Zr2Mo3Si4 in Pnma by r2SCAN meta-GGA → net moment 0.0 μB/atom
W2CuSn in P3m1 by r2SCAN meta-GGA → net moment 0.0 μB/atom
La2FeTe4 in I-4m2 by r²SCAN+rVV10 → net moment 0.0 μB/atom
BiRh3S6 in C2/m by r²SCAN+rVV10 → net moment 0.0 μB/atom
BaTi(BO3)2 in R-3c by r²SCAN+rVV10 → net moment 0.0 μB/atom
Hf5ZrNb2Mn11 in Pm by r2SCAN meta-GGA (remark: the magnetic order is undecided) → net moment 0.1 μB/atom
FeTcF7 in C2221 by r²SCAN+U+rVV10 → net moment 0.0 μB/atom
Mn2Au2O5 in C2/m by r²SCAN+U (remark: the magnetic order is undecided) → net moment 0.7 μB/atom
Mn3AlAs3 in Cm by r²SCAN+rVV10 (remark: the magnetic order is undecided) → net moment 0.7 μB/atom
Ba2PtSiO6 in P21 by r2SCAN meta-GGA → net moment 0.0 μB/atom
NaLaRu4As4 in P4/mmm by r2SCAN meta-GGA → net moment 0.0 μB/atom
BaCo2RuO5 in P1 by r²SCAN+U → net moment 0.1 μB/atom
Ca3TbAlTi3O12 in Ia-3 by B3LYP (remark: 4f moments left out) → net moment 0.0 μB/atom
In3O5 in P-1 by r2SCAN meta-GGA → net moment 0.0 μB/atom
BeGaSiP3 in P222_1 by r²SCAN+rVV10 → net moment 0.0 μB/atom
AgC2Sb in P-1 by r²SCAN+rVV10 → net moment 0.0 μB/atom
CuCoF3 in Pmma by r²SCAN+U → net moment 0.0 μB/atom
ScAlP in Pnma by r²SCAN+rVV10 → net moment 0.0 μB/atom
LiScO2 in R-3m by r2SCAN meta-GGA → net moment 0.0 μB/atom
CsLi3TiS4 in P2_1/m by HSEsol → net moment 0.0 μB/atom
Zr8CoPd8CuPb8 in P-42m by r2SCAN meta-GGA → net moment 0.0 μB/atom
La3Nb2Ge2 in Pbcm by r2SCAN meta-GGA → net moment 0.0 μB/atom
CoO in P4_2/mmc by r²SCAN+U → net moment 0.0 μB/atom
Hf2TiN4 in C2/m by r2SCAN meta-GGA → net moment 0.0 μB/atom
LiMnTe2 in Pnnm by r2SCAN meta-GGA → net moment 1.0 μB/atom
Ga2SiTe5 in Imm2 by r²SCAN+rVV10 → net moment 0.0 μB/atom
CoCrO4H2 in R-3m by r²SCAN+U → net moment 0.0 μB/atom
VCuSi2 in P6_3/mmc by r2SCAN meta-GGA → net moment 0.0 μB/atom
GeO in Pnma by r²SCAN+rVV10 → net moment 0.0 μB/atom
HgSn2As2 in P-3m1 by r²SCAN+rVV10 → net moment 0.0 μB/atom
Cu3Cr2F17 in C2/m by r²SCAN+U+rVV10 → net moment 0.0 μB/atom
SmBe2ScS5 in Pnma by r²SCAN+rVV10 (remark: 4f moments left out) → net moment 0.0 μB/atom